compound  space group  functional  ΔE_f [eV atom⁻¹]
Ga₃InO₆  Cm, No. 8  SevenNet-0 (machine-learned potential)  -1.80